Relaxed structures from a DFT study of the reaction O-H* + In(NMe2)3 → O-In(NMe2)2* + HNMe2 (first ligand exchange) on hydroxylated α-Al2O3(0001), with 15.3 bridging OH per nm²

They can include metastable forms, forms that only their symmetry keeps from distorting, and reference structures, such as a clean host or a free molecule. Many lattices were held, and may come from another functional. Learned potentials proposed many of the starting structures, and made any amorphous part.

A slab (49 Al, 6 C, 39 H, 1 In, 3 N and 84 O atoms), relaxed in r2SCAN+rVV10 with the first 35 atoms held:
182
Lattice="12.5758 0 0 -6.2879 10.891 0 0 0 25" pbc="T T F"
Al 0.001 0 6
Al 8.085 1.556 6
Al 3.594 3.112 6
Al -0.897 4.668 6
Al 7.187 6.224 6
Al 2.696 7.78 6
Al -1.796 9.335 6
O 11.002 0.59 6.137
O 1.299 1.069 6.137
O 3.871 1.453 6.137
O 6.511 2.146 6.137
O 9.383 2.625 6.137
O -0.621 3.009 6.137
O 2.019 3.702 6.137
O 4.892 4.181 6.137
O 7.464 4.565 6.137
O -2.472 5.258 6.137
O 0.401 5.737 6.137
O 2.972 6.121 6.137
O 5.612 6.814 6.137
O -4.091 7.293 6.137
O -1.519 7.677 6.137
O 1.121 8.369 6.137
O 3.994 8.848 6.137
O 6.565 9.233 6.137
O -3.37 9.925 6.137
O -0.498 10.404 6.137
O 2.074 10.789 6.137
Al 5.391 1.038 7.002
Al 0.899 2.594 7.002
Al 8.984 4.149 7.002
Al 4.492 5.705 7.002
Al 0.001 7.261 7.002
Al -4.491 8.817 7.002
Al 3.594 10.373 7.002
Al 2.695 0.517 7.28
Al 10.78 2.074 7.279
Al 6.29 3.63 7.276
Al 1.796 5.19 7.276
Al -2.694 6.743 7.277
Al 5.391 8.299 7.28
Al 0.899 9.855 7.279
O 4.274 0.069 8.284
O 6.785 0.557 8.278
O 9.599 0.931 8.278
O -0.214 1.623 8.282
O 2.295 2.116 8.279
O 5.105 2.485 8.28
O 7.872 3.174 8.278
O 10.386 3.666 8.279
O 0.614 4.044 8.278
O 3.379 4.736 8.271
O 5.891 5.223 8.272
O 8.704 5.596 8.274
O -1.114 6.292 8.278
O 1.397 6.786 8.275
O 4.21 7.156 8.274
O 6.974 7.846 8.275
O -3.094 8.34 8.276
O -0.286 8.715 8.278
O 2.48 9.403 8.278
O 4.993 9.894 8.277
O -4.775 10.268 8.28
Al 3.594 3.118 9.134
Al -0.898 4.669 9.149
Al 7.192 6.22 9.142
Al 8.086 1.549 9.15
Al 2.697 7.783 9.156
Al -1.802 9.335 9.154
Al -6.287 10.889 9.155
Al 5.382 1.034 9.611
Al 0.901 2.587 9.602
Al 8.987 4.142 9.606
Al 4.5 5.712 9.597
Al -0.003 7.277 9.603
Al -4.495 8.817 9.611
Al 3.592 10.368 9.611
O 2.206 3.617 10.45
O 2.972 6.345 10.436
O 5.813 6.697 10.443
O 8.361 0.122 10.462
O 11.185 0.474 10.466
O 1.104 0.962 10.475
O 3.847 1.672 10.469
O 6.696 2.029 10.46
O 9.203 2.517 10.469
O -0.598 3.228 10.482
O 4.704 4.069 10.453
O 7.467 4.781 10.451
O -2.275 5.129 10.459
O 0.212 5.64 10.454
O 8.305 7.178 10.451
O -1.524 7.904 10.459
O 1.308 8.264 10.463
O 3.808 8.739 10.461
O 6.562 9.447 10.468
O -3.194 9.816 10.472
O -0.689 10.299 10.471
Al 1.805 5.237 11.322
Al 2.674 0.52 11.427
Al 10.79 2.069 11.39
Al 6.297 3.624 11.373
Al -2.699 6.725 11.368
Al 5.392 8.271 11.415
Al 0.901 9.851 11.384
Al 8.065 1.574 11.72
Al 3.584 3.097 11.683
Al -0.878 4.686 11.725
Al 7.171 6.238 11.703
Al 2.709 7.816 11.741
Al -1.83 9.361 11.72
Al 6.246 10.86 11.723
O 5.114 2.638 12.538
H 4.06 5.225 12.54
O 4.24 7.346 12.525
O 6.936 0.439 12.607
O 9.606 1.113 12.571
O 2.357 2.094 12.586
O 7.652 3.097 12.622
H 1.075 3.414 12.585
O -1.986 3.552 12.619
O 0.711 4.318 12.633
O 3.258 4.66 12.595
O 6.015 5.113 12.555
O 8.702 5.742 12.551
O -1.337 6.207 12.586
O 1.667 6.634 12.605
H -0.695 6.931 12.638
O 6.785 7.748 12.621
O -2.953 8.213 12.593
O -0.285 8.856 12.577
O 2.26 9.329 12.629
O 5.117 9.757 12.595
O -4.777 10.454 12.585
O -2.242 10.881 12.628
H 4.785 0.622 12.669
O -0.444 1.479 12.653
H 0.42 1.91 12.696
H 8.39 3.731 12.652
H 7.544 8.357 12.651
H 3.027 9.929 12.663
H 0.968 6.746 13.308
H 7.34 0.149 13.43
H 6.331 4.875 13.43
H 4.369 6.96 13.433
H -2.605 7.952 13.45
H 9.77 1.362 13.481
H 5.307 2.789 13.463
H -1.604 3.262 13.452
H 8.877 5.996 13.459
H -0.141 9.151 13.479
H 5.394 9.428 13.454
H -4.596 10.717 13.489
H 2.433 2.277 13.588
In 2.297 5.185 14.561
H 0.164 2.899 14.893
H -0.804 4.813 14.966
N 4.123 6.249 15.022
N 0.568 6.399 14.987
N 2.253 3.07 15.086
H 5.268 4.483 15.054
H 1.487 8.284 15.113
H 3.455 8.238 15.169
H 6.17 5.969 15.426
H -1.49 6.373 15.411
C -0.6 5.729 15.521
H 0.95 1.494 15.615
C 0.963 2.596 15.573
H 4.289 2.796 15.58
C 5.204 5.451 15.563
C 0.74 7.683 15.639
H -0.215 8.24 15.61
C 4.098 7.535 15.703
H 5.114 7.965 15.707
C 3.295 2.571 15.974
H 3.223 1.475 16.06
H 0.709 2.957 16.584
H 5.111 5.234 16.643
H -0.517 5.479 16.594
H 1.028 7.628 16.704
H 3.768 7.488 16.755
H 3.244 2.977 16.999

A slab (49 Al, 6 C, 39 H, 1 In, 3 N and 84 O atoms), relaxed in r2SCAN+rVV10 with the first 35 atoms held:
182
Lattice="12.5758 0 0 -6.2879 10.891 0 0 0 25" pbc="T T F"
Al 0.001 0 6
Al 8.085 1.556 6
Al 3.594 3.112 6
Al -0.897 4.668 6
Al 7.187 6.224 6
Al 2.696 7.78 6
Al -1.796 9.335 6
O 11.002 0.59 6.137
O 1.299 1.069 6.137
O 3.871 1.453 6.137
O 6.511 2.146 6.137
O 9.383 2.625 6.137
O -0.621 3.009 6.137
O 2.019 3.702 6.137
O 4.892 4.181 6.137
O 7.464 4.565 6.137
O -2.472 5.258 6.137
O 0.401 5.737 6.137
O 2.972 6.121 6.137
O 5.612 6.814 6.137
O -4.091 7.293 6.137
O -1.519 7.677 6.137
O 1.121 8.369 6.137
O 3.994 8.848 6.137
O 6.565 9.233 6.137
O -3.37 9.925 6.137
O -0.498 10.404 6.137
O 2.074 10.789 6.137
Al 5.391 1.038 7.002
Al 0.899 2.594 7.002
Al 8.984 4.149 7.002
Al 4.492 5.705 7.002
Al 0.001 7.261 7.002
Al -4.491 8.817 7.002
Al 3.594 10.373 7.002
Al 2.694 0.517 7.28
Al 10.78 2.072 7.28
Al 6.29 3.63 7.277
Al 1.798 5.191 7.276
Al -2.694 6.744 7.277
Al 5.389 8.298 7.281
Al 0.9 9.854 7.28
O 4.271 0.07 8.281
O 6.785 0.559 8.275
O 9.599 0.931 8.277
O -0.214 1.621 8.282
O 2.294 2.114 8.278
O 5.104 2.485 8.279
O 7.872 3.176 8.279
O 10.385 3.669 8.281
O 0.614 4.042 8.274
O 3.381 4.733 8.265
O 5.895 5.223 8.272
O 8.706 5.597 8.278
O -1.118 6.292 8.276
O 1.395 6.788 8.275
O 4.213 7.155 8.273
O 6.975 7.845 8.278
O -3.093 8.341 8.276
O -0.287 8.715 8.276
O 2.477 9.4 8.281
O 4.991 9.891 8.277
O -4.777 10.267 8.282
Al 8.088 1.548 9.149
Al 3.592 3.12 9.133
Al -0.895 4.67 9.141
Al 7.193 6.221 9.146
Al -1.801 9.338 9.148
Al 2.702 7.781 9.173
Al 6.284 10.885 9.156
Al 5.382 1.04 9.608
Al 0.903 2.586 9.601
Al 8.989 4.145 9.608
Al 4.501 5.711 9.594
Al -0.003 7.274 9.597
Al -4.5 8.816 9.614
Al 3.587 10.355 9.615
O 2.205 3.62 10.447
O 4.715 4.068 10.446
O 0.201 5.628 10.44
O 2.972 6.338 10.415
O 8.358 0.121 10.46
O 11.182 0.467 10.464
O 1.1 0.961 10.478
O 3.844 1.675 10.468
O 6.698 2.032 10.461
O 9.204 2.518 10.466
O -0.607 3.217 10.473
O 7.476 4.785 10.458
O -2.276 5.134 10.477
O 5.814 6.691 10.452
O 8.314 7.183 10.461
O -1.518 7.904 10.462
O 1.293 8.252 10.474
O 3.791 8.733 10.47
O 6.554 9.441 10.472
O -3.196 9.817 10.472
O -0.691 10.306 10.459
Al 1.798 5.26 11.325
Al 2.669 0.523 11.423
Al 10.785 2.058 11.382
Al 6.303 3.628 11.378
Al -2.676 6.737 11.38
Al 5.358 8.257 11.421
Al 0.902 9.849 11.382
Al 8.065 1.575 11.718
Al 3.593 3.109 11.676
Al -0.88 4.66 11.707
Al 7.184 6.245 11.706
Al -1.829 9.375 11.707
Al 6.237 10.846 11.723
Al 2.639 7.752 11.792
O 5.119 2.636 12.538
H 1.088 3.371 12.547
H 4.049 5.269 12.517
H -0.459 6.8 12.524
O 4.216 7.315 12.527
O 4.039 0.002 12.622
O 6.95 0.445 12.619
O 9.607 1.109 12.562
O 2.358 2.107 12.589
O 7.663 3.099 12.623
O -1.988 3.546 12.625
O 0.697 4.264 12.612
O 3.283 4.659 12.577
O 6.044 5.112 12.577
O 8.73 5.766 12.572
O -1.241 6.211 12.61
O 1.583 6.585 12.633
O 6.778 7.749 12.627
O -2.923 8.211 12.609
H 7.518 8.379 12.649
O -0.298 8.917 12.58
O 2.252 9.316 12.639
O 5.106 9.746 12.603
O -4.779 10.452 12.584
H 4.769 0.644 12.666
O -0.456 1.465 12.656
H 0.403 1.901 12.716
H 8.409 3.723 12.655
H 3.045 9.883 12.65
H 7.404 0.143 13.413
H -1.576 3.228 13.433
H 6.387 4.852 13.436
H -2.493 7.951 13.428
H -0.202 9.328 13.44
H 9.779 1.348 13.473
H 5.285 2.822 13.463
H 8.828 6.097 13.467
H 4.24 7.063 13.495
H 5.394 9.418 13.458
H -4.59 10.703 13.489
H 2.406 2.323 13.572
In 2.074 5.355 14.327
H -0.497 6.155 14.347
H 0.878 8.074 14.648
H 0.017 3.054 14.846
N 2.095 3.285 15.061
H 5.038 4.828 15.114
N 3.771 6.498 15.059
H 2.958 8.434 15.136
N 0.057 6.232 15.213
H 0.842 1.641 15.506
C 0.826 2.745 15.515
C 0.292 7.659 15.469
H 4.12 3.129 15.634
H 5.799 6.354 15.591
H -0.657 8.207 15.565
C 4.867 5.764 15.655
C 3.636 7.79 15.703
H 4.617 8.298 15.73
C 3.124 2.875 16.003
H -1.067 4.643 16.014
H 3.097 1.781 16.142
C -0.712 5.629 16.307
H 0.846 7.774 16.404
H 0.559 3.043 16.545
H -1.578 6.253 16.568
H 4.719 5.506 16.72
H 3.287 7.742 16.752
H 3.019 3.323 17.009
H -0.084 5.526 17.195

A slab (49 Al, 6 C, 39 H, 1 In, 3 N and 84 O atoms), relaxed in r2SCAN+rVV10 with the first 35 atoms held:
182
Lattice="12.5758 0 0 -6.2879 10.891 0 0 0 25" pbc="T T F"
Al 0.001 0 6
Al 8.085 1.556 6
Al 3.594 3.112 6
Al -0.897 4.668 6
Al 7.187 6.224 6
Al 2.696 7.78 6
Al -1.796 9.335 6
O 11.002 0.59 6.137
O 1.299 1.069 6.137
O 3.871 1.453 6.137
O 6.511 2.146 6.137
O 9.383 2.625 6.137
O -0.621 3.009 6.137
O 2.019 3.702 6.137
O 4.892 4.181 6.137
O 7.464 4.565 6.137
O -2.472 5.258 6.137
O 0.401 5.737 6.137
O 2.972 6.121 6.137
O 5.612 6.814 6.137
O -4.091 7.293 6.137
O -1.519 7.677 6.137
O 1.121 8.369 6.137
O 3.994 8.848 6.137
O 6.565 9.233 6.137
O -3.37 9.925 6.137
O -0.498 10.404 6.137
O 2.074 10.789 6.137
Al 5.391 1.038 7.002
Al 0.899 2.594 7.002
Al 8.984 4.149 7.002
Al 4.492 5.705 7.002
Al 0.001 7.261 7.002
Al -4.491 8.817 7.002
Al 3.594 10.373 7.002
Al 2.694 0.516 7.281
Al 10.78 2.073 7.279
Al 6.291 3.631 7.278
Al 1.797 5.189 7.272
Al -2.695 6.744 7.279
Al 5.393 8.298 7.28
Al 0.897 9.856 7.278
O 4.272 0.072 8.284
O 6.785 0.561 8.276
O 9.6 0.931 8.277
O -0.214 1.617 8.281
O 2.295 2.113 8.277
O 5.104 2.488 8.282
O 7.872 3.177 8.279
O 10.385 3.669 8.281
O 0.613 4.04 8.271
O 3.381 4.735 8.269
O 5.894 5.225 8.277
O 8.707 5.597 8.28
O -1.117 6.293 8.275
O 1.395 6.787 8.268
O 4.213 7.156 8.27
O 6.976 7.843 8.281
O -3.093 8.34 8.279
O -0.289 8.715 8.277
O 2.478 9.403 8.276
O 4.992 9.892 8.275
O -4.775 10.265 8.281
Al 8.086 1.554 9.149
Al 3.592 3.117 9.137
Al -0.896 4.67 9.141
Al 2.696 7.782 9.14
Al 7.198 6.222 9.154
Al -1.804 9.34 9.156
Al 6.29 10.879 9.157
Al 5.379 1.043 9.614
Al 0.898 2.575 9.595
Al 8.989 4.149 9.613
Al 4.506 5.713 9.594
Al -0.015 7.278 9.598
Al -4.49 8.809 9.624
Al 3.59 10.366 9.607
O 2.2 3.615 10.432
O 0.21 5.63 10.427
O 2.965 6.349 10.412
O 8.359 0.127 10.455
O 11.185 0.463 10.463
O 1.104 0.955 10.475
O 3.847 1.684 10.476
O 6.693 2.039 10.464
O 9.204 2.518 10.466
O -0.604 3.215 10.472
O 4.7 4.079 10.46
O 7.47 4.784 10.461
O -2.27 5.137 10.477
O 5.811 6.695 10.457
O 8.319 7.178 10.477
O -1.522 7.903 10.468
O 1.3 8.265 10.458
O 3.806 8.735 10.454
O 6.559 9.436 10.475
O -3.192 9.817 10.479
O -0.69 10.306 10.462
Al 1.797 5.232 11.266
Al 2.678 0.529 11.433
Al 10.787 2.047 11.386
Al 6.293 3.633 11.389
Al -2.659 6.727 11.432
Al 5.376 8.253 11.434
Al 0.898 9.868 11.378
Al 8.065 1.584 11.718
Al 3.575 3.129 11.694
Al -0.896 4.65 11.708
Al 7.183 6.242 11.715
Al 2.698 7.821 11.709
Al -1.82 9.36 11.72
Al 6.247 10.842 11.722
H 1.098 3.392 12.544
O 4.192 7.308 12.528
O 6.936 0.456 12.606
O 9.601 1.091 12.563
O 2.349 2.113 12.586
O 5.098 2.667 12.555
O 7.658 3.099 12.627
O -1.996 3.511 12.612
O 0.7 4.286 12.598
O 3.186 4.712 12.574
O 6.03 5.117 12.579
H 3.953 5.326 12.553
O 8.707 5.751 12.584
O -1.262 6.158 12.59
O 1.552 6.671 12.581
H 0.644 7.038 12.584
O 6.774 7.748 12.634
O -2.918 8.209 12.628
O -0.267 8.897 12.571
O 2.259 9.331 12.611
O 5.108 9.741 12.598
O -4.773 10.452 12.589
O -2.238 10.887 12.626
H 4.785 0.63 12.674
O -0.446 1.459 12.651
H 0.416 1.895 12.698
H 8.397 3.733 12.662
H 7.518 8.374 12.663
H 3.028 9.927 12.653
H 7.344 0.169 13.428
H -1.61 3.23 13.446
H 6.37 4.864 13.442
H 9.769 1.343 13.471
H 5.277 2.824 13.482
H 8.832 6.028 13.494
H -0.895 6.211 13.538
H 4.121 7.057 13.508
H -2.528 7.987 13.478
H -0.155 9.234 13.462
H 5.38 9.426 13.463
H -4.598 10.722 13.492
H 2.371 2.353 13.594
In 1.879 5.259 14.437
H 0.083 2.652 14.898
N 2.128 3.139 15.019
N -0.066 6.1 15.004
N 3.588 6.499 14.993
H 0.666 8.067 14.956
H 2.664 8.386 15.049
H 4.969 4.926 15.079
H 4.195 3.147 15.43
H -1.127 4.318 15.368
C -0.013 7.448 15.546
H -1.016 7.918 15.52
H 1.09 1.402 15.627
C 0.939 2.494 15.558
C 4.715 5.838 15.624
H 5.602 6.494 15.595
C 3.35 7.779 15.644
H 4.298 8.34 15.714
C -0.984 5.309 15.805
H -1.975 5.795 15.844
H 3.344 1.687 15.945
C 3.26 2.783 15.861
H 0.665 2.839 16.57
H 0.321 7.494 16.597
H 4.55 5.561 16.68
H 2.957 7.702 16.673
H 3.195 3.18 16.889
H -0.663 5.17 16.852

A slab (49 Al, 6 C, 39 H, 1 In, 3 N and 84 O atoms), relaxed in r2SCAN+rVV10 with the first 35 atoms held:
182
Lattice="12.5758 0 0 -6.2879 10.891 0 0 0 25" pbc="T T F"
Al 0.001 0 6
Al 8.085 1.556 6
Al 3.594 3.112 6
Al -0.897 4.668 6
Al 7.187 6.224 6
Al 2.696 7.78 6
Al -1.796 9.335 6
O 11.002 0.59 6.137
O 1.299 1.069 6.137
O 3.871 1.453 6.137
O 6.511 2.146 6.137
O 9.383 2.625 6.137
O -0.621 3.009 6.137
O 2.019 3.702 6.137
O 4.892 4.181 6.137
O 7.464 4.565 6.137
O -2.472 5.258 6.137
O 0.401 5.737 6.137
O 2.972 6.121 6.137
O 5.612 6.814 6.137
O -4.091 7.293 6.137
O -1.519 7.677 6.137
O 1.121 8.369 6.137
O 3.994 8.848 6.137
O 6.565 9.233 6.137
O -3.37 9.925 6.137
O -0.498 10.404 6.137
O 2.074 10.789 6.137
Al 5.391 1.038 7.002
Al 0.899 2.594 7.002
Al 8.984 4.149 7.002
Al 4.492 5.705 7.002
Al 0.001 7.261 7.002
Al -4.491 8.817 7.002
Al 3.594 10.373 7.002
Al 2.696 0.52 7.28
Al 10.781 2.075 7.28
Al 6.288 3.631 7.28
Al 1.797 5.185 7.277
Al -2.695 6.742 7.278
Al 5.392 8.3 7.278
Al 0.899 9.856 7.277
O 4.279 0.066 8.282
O 6.788 0.556 8.28
O 9.6 0.933 8.279
O -0.213 1.624 8.28
O 2.298 2.116 8.277
O 5.109 2.486 8.279
O 7.869 3.176 8.28
O 10.379 3.67 8.276
O 0.616 4.048 8.281
O 3.378 4.733 8.279
O 5.888 5.226 8.275
O 8.699 5.598 8.277
O -1.114 6.288 8.277
O 1.395 6.783 8.269
O 4.207 7.154 8.273
O 6.97 7.848 8.276
O -3.094 8.337 8.276
O -0.285 8.711 8.279
O 2.48 9.405 8.272
O 4.996 9.9 8.274
O -4.771 10.268 8.278
Al 7.184 6.223 9.147
Al 2.693 7.78 9.127
Al 0.008 0.002 9.155
Al 8.087 1.554 9.154
Al 3.597 3.108 9.153
Al -0.902 4.665 9.153
Al -1.801 9.332 9.153
Al 5.389 1.032 9.612
Al 0.898 2.595 9.61
Al 8.977 4.147 9.608
Al 4.488 5.707 9.607
Al -0.005 7.267 9.594
Al -4.492 8.821 9.608
Al 3.603 10.382 9.603
O 2.951 6.342 10.449
O 3.831 8.746 10.433
O 8.369 0.12 10.462
O 11.194 0.485 10.467
O 1.121 0.967 10.467
O 3.876 1.679 10.467
O 6.696 2.027 10.469
O 9.195 2.519 10.468
O -0.623 3.24 10.455
O 2.208 3.591 10.463
O 4.705 4.078 10.466
O 7.457 4.784 10.458
O -2.288 5.141 10.464
O 0.207 5.656 10.473
O 5.801 6.702 10.453
O 8.29 7.184 10.454
O -1.529 7.885 10.46
O 1.32 8.261 10.45
O 6.573 9.463 10.464
O -3.177 9.812 10.465
O -0.677 10.284 10.47
Al 2.711 0.517 11.392
Al 10.784 2.08 11.388
Al 6.29 3.625 11.386
Al 1.783 5.175 11.384
Al -2.729 6.724 11.37
Al 5.413 8.302 11.405
Al 0.915 9.847 11.38
Al -0.011 0.029 11.727
Al 8.063 1.566 11.726
Al 3.57 3.153 11.725
Al -0.908 4.692 11.728
Al 7.145 6.241 11.715
Al 2.767 7.816 11.661
Al -1.796 9.337 11.722
O 4.25 7.324 12.508
H 0.777 7.368 12.488
O -0.241 8.791 12.549
O 6.929 0.417 12.59
O 9.606 1.103 12.574
O -0.414 1.557 12.625
O 2.461 2.008 12.612
H 0.333 2.183 12.644
O 5.106 2.666 12.573
O 7.654 3.086 12.632
O -2.037 3.559 12.613
O 0.63 4.276 12.555
O 3.167 4.712 12.608
O 6.03 5.105 12.602
H 3.923 5.329 12.586
O 8.677 5.752 12.555
O 1.557 6.78 12.641
O 6.784 7.769 12.622
O -2.957 8.223 12.583
H 7.547 8.374 12.631
O 2.303 9.31 12.604
O 5.145 9.79 12.596
H 3.048 9.938 12.639
O -4.756 10.449 12.571
O -2.198 10.857 12.63
H 4.848 0.578 12.652
H 8.406 3.705 12.654
O -1.399 6.191 12.652
H -0.813 6.957 12.685
H 2.854 1.732 13.444
H -1.622 3.281 13.435
H 6.425 4.838 13.436
H 5.466 9.468 13.443
H 7.242 0.128 13.451
H 9.766 1.388 13.475
H 5.296 2.924 13.476
H 0.811 4.472 13.525
H 8.868 6.001 13.459
H 4.253 7.344 13.508
H -2.675 7.997 13.472
H -0.02 8.819 13.541
H -4.605 10.718 13.478
In 1.771 6.789 14.825
H 2.887 3.855 15.085
H 4.459 5.193 15.113
N 3.826 7.193 15.144
N 0.383 8.407 15.114
N 1.036 4.83 15.154
H -1.025 5.236 15.175
H -1.363 7.236 15.166
H 3.732 9.29 15.202
H 1.801 9.952 15.188
H 1.52 2.825 15.524
H -0.582 3.581 15.61
H 5.708 6.367 15.551
H 5.299 8.594 15.648
H -1.594 8.947 15.584
H 0.148 10.433 15.624
C 1.959 3.827 15.66
C -0.289 4.639 15.719
C 4.644 6.112 15.675
C -0.915 8.084 15.692
C 4.207 8.464 15.737
C 0.898 9.63 15.713
H 2.199 3.934 16.732
H 4.478 5.904 16.746
H -0.368 4.875 16.795
H -0.883 7.834 16.766
H 3.966 8.559 16.81
H 1.141 9.541 16.786

A slab (49 Al, 6 C, 39 H, 1 In, 3 N and 84 O atoms), relaxed in r2SCAN+rVV10 with the first 35 atoms held:
182
Lattice="12.5758 0 0 -6.2879 10.891 0 0 0 25" pbc="T T F"
Al 0.001 0 6
Al 8.085 1.556 6
Al 3.594 3.112 6
Al -0.897 4.668 6
Al 7.187 6.224 6
Al 2.696 7.78 6
Al -1.796 9.335 6
O 11.002 0.59 6.137
O 1.299 1.069 6.137
O 3.871 1.453 6.137
O 6.511 2.146 6.137
O 9.383 2.625 6.137
O -0.621 3.009 6.137
O 2.019 3.702 6.137
O 4.892 4.181 6.137
O 7.464 4.565 6.137
O -2.472 5.258 6.137
O 0.401 5.737 6.137
O 2.972 6.121 6.137
O 5.612 6.814 6.137
O -4.091 7.293 6.137
O -1.519 7.677 6.137
O 1.121 8.369 6.137
O 3.994 8.848 6.137
O 6.565 9.233 6.137
O -3.37 9.925 6.137
O -0.498 10.404 6.137
O 2.074 10.789 6.137
Al 5.391 1.038 7.002
Al 0.899 2.594 7.002
Al 8.984 4.149 7.002
Al 4.492 5.705 7.002
Al 0.001 7.261 7.002
Al -4.491 8.817 7.002
Al 3.594 10.373 7.002
Al 2.695 0.517 7.282
Al 10.78 2.073 7.277
Al 6.29 3.63 7.28
Al 1.797 5.186 7.273
Al -2.695 6.745 7.28
Al 5.394 8.298 7.279
Al 0.896 9.857 7.278
O 4.273 0.071 8.279
O 6.786 0.56 8.274
O 9.597 0.931 8.277
O -0.218 1.618 8.274
O 2.295 2.115 8.276
O 5.106 2.491 8.281
O 7.872 3.178 8.279
O 10.383 3.668 8.279
O 0.611 4.042 8.268
O 3.383 4.737 8.275
O 5.893 5.225 8.28
O 8.707 5.596 8.28
O -1.116 6.292 8.275
O 1.398 6.785 8.273
O 4.212 7.155 8.273
O 6.974 7.84 8.282
O -3.093 8.339 8.279
O -0.288 8.714 8.278
O 2.478 9.404 8.276
O 4.99 9.891 8.275
O -4.775 10.261 8.274
Al 8.082 1.554 9.15
Al -0.897 4.667 9.138
Al 2.698 7.784 9.135
Al -6.283 10.882 9.146
Al 3.596 3.114 9.155
Al 7.2 6.221 9.155
Al -1.807 9.343 9.16
Al 5.375 1.043 9.615
Al 0.901 2.572 9.594
Al 8.988 4.147 9.615
Al 4.505 5.701 9.595
Al -0.019 7.279 9.597
Al -4.482 8.814 9.624
Al 3.588 10.372 9.603
O 1.087 0.941 10.446
O 2.2 3.626 10.421
O 0.213 5.628 10.428
O 2.98 6.358 10.442
O 8.358 0.125 10.456
O 11.179 0.461 10.463
O 3.854 1.684 10.463
O 6.696 2.036 10.463
O 9.207 2.517 10.47
O -0.603 3.215 10.466
O 4.688 4.08 10.479
O 7.466 4.782 10.462
O -2.269 5.132 10.475
O 5.801 6.691 10.466
O 8.314 7.176 10.477
O -1.524 7.903 10.465
O 1.301 8.264 10.457
O 3.807 8.738 10.453
O 6.557 9.432 10.464
O -3.195 9.824 10.481
O -0.69 10.306 10.461
Al 1.8 5.221 11.255
Al 10.798 2.045 11.387
Al 6.276 3.625 11.385
Al -2.657 6.725 11.428
Al 5.389 8.267 11.393
Al 0.891 9.871 11.379
Al 2.656 0.573 11.463
Al 8.071 1.583 11.718
Al 3.531 3.084 11.74
Al -0.888 4.64 11.704
Al 7.182 6.235 11.718
Al 2.685 7.826 11.7
Al -1.832 9.369 11.721
Al 6.249 10.848 11.707
H 1.157 3.353 12.534
O 6.943 0.455 12.607
O 9.609 1.091 12.567
O -0.412 1.47 12.642
O 2.305 2.082 12.559
O 5.098 2.661 12.553
O 7.657 3.097 12.627
O -1.981 3.505 12.623
O 0.716 4.253 12.594
O 3.176 4.71 12.619
O 6.04 5.106 12.596
H 3.957 5.304 12.593
O 8.708 5.748 12.585
O -1.255 6.154 12.576
O 1.535 6.675 12.577
H 0.627 7.047 12.562
O 4.188 7.3 12.552
O 6.76 7.745 12.628
O -2.921 8.203 12.622
O -0.268 8.892 12.561
O 2.265 9.326 12.614
O 5.115 9.733 12.597
O -4.789 10.43 12.595
O -2.243 10.882 12.633
H 4.773 0.633 12.682
H 0.488 1.86 12.651
H 8.393 3.732 12.657
H 7.499 8.378 12.67
H 3.021 9.939 12.654
H 7.343 0.162 13.431
H -1.552 3.198 13.426
H 6.424 4.801 13.423
H 5.488 9.462 13.441
H 9.759 1.363 13.474
H 5.301 2.765 13.482
H 8.833 6.027 13.493
H -0.924 6.206 13.535
H 4.265 7.549 13.477
H -2.547 7.996 13.483
H -0.144 9.195 13.462
H -4.622 10.816 13.459
H 2.233 2.606 14.102
In 1.77 5.293 14.381
H 4.94 5.948 14.494
N 2.091 3.088 15.039
N -0.142 6.101 15.002
H 0.139 2.32 15.067
H 0.743 8.011 15.072
H 4.139 3.501 15.229
H -1.18 4.305 15.342
H -1.029 8.003 15.302
C 4.617 6.174 15.512
C -0.09 7.457 15.52
N 3.183 6.23 15.618
C 1.004 2.39 15.73
H -2.095 5.766 15.735
C 3.352 2.982 15.779
C -1.088 5.311 15.762
H 5.086 7.137 15.799
H 3.638 1.93 15.915
H 1.303 1.37 16.006
H 5.072 5.414 16.183
H 0.72 2.923 16.643
H 0.038 7.505 16.614
H 3.264 3.459 16.758
H -0.823 5.207 16.83
C 2.79 6.413 16.994
H 1.706 6.33 17.115
H 3.086 7.405 17.382
H 3.254 5.669 17.674
